First-principles data

| Compound | Space group | Theory | Result |
|---|---|---|---|
| NaLiNpS3 | P21/m | HSE06 | calculated Eg^dir 2.54 eV |
| PaCr₂TlO₈ | C2/m | r²SCAN | absolute value of the spin moment μS at the Cr site (SOC included) 0.70 μ_B; total spin magnetization with SOC 2.00 μB per formula unit |
| URb₂O₄ | I4/mmm | r2SCAN shifted to the HSE06 gap | absorption threshold for vertical transitions at α = 1 μm⁻¹ 4.64 eV; calculated offset of the absorption onset above the band gap 0.84 eV; absorption threshold for vertical transitions at α = 10 μm⁻¹ 4.68 eV; α at 589 nm (direct transitions only) 0.00 per μm; η_max of an ideal 0.5 μm thick solar cell (direct transitions only) 0.0 % |
| HfMnY₂O₆ | P2₁/c | r2SCAN+U | calculated Eg 3.6 eV |
| Sc8C3NS4 | R-3m | r²SCAN | occupation n_3p per S atom 4.8; mean energy of the filled sulfur 3p states measured from the Fermi level -4.62 eV |
| RhAg₂KCl₆ | R3̄ | r2SCAN+rVV10 shifted to the HSE06 gap | static refractive index n(0) 1.89; ε∞ 3.57; index of refraction n for 589 nm light 1.95; Δn(λ → ∞) 0.078; birefringence value (Δn) at λ = 589 nm 0.100; Abbe's number 18 |
| Nb2CuSi2 | Immm | r²SCAN | C11 302 GPa; C12 150 GPa; C13 126 GPa; C22 299 GPa; C23 123 GPa; C33 384 GPa |
| TiTa14Ru | Cmmm | r²SCAN | density of states at the Fermi level 1.09 per eV per atom |